With transition-state theory on rev-vdW-DF2//r2SCAN+rVV10 (no better than guessing on published processes), we obtain for the initial uptake of HfCl4 with no inhibitor on bare Cu(111) versus amorphous Si2N2O with 1.7 NH2, 3.4 OH and 3.4 NH per nm² (precursor at 10 Pa) (remark: this method missed its lab check on sticking probabilities; first steps on ideal surfaces, not a film's selectivity; one patch of a glass that a learned potential made; the limits are for a further step that takes 1 s or no time; the slab has a lower form; this approach missed its lab check on selectivity; uptake on Si2N2O may be too high) a lower limit of log10 of the uptake-rate ratio Cu(111)/Si2N2O at 150 °C of -8.8, a lower limit of log10 of the uptake-rate ratio Cu(111)/Si2N2O at 250 °C of -10.1, a lower limit of log10 of the uptake-rate ratio Cu(111)/Si2N2O at 350 °C of -10.7, an upper limit of the log10 uptake-rate ratio Cu(111)/Si2N2O at 150 °C of 0.0, an upper limit of the log10 uptake-rate ratio Cu(111)/Si2N2O at 250 °C of 0.1 and an upper limit of the log10 uptake-rate ratio Cu(111)/Si2N2O at 350 °C of 0.3.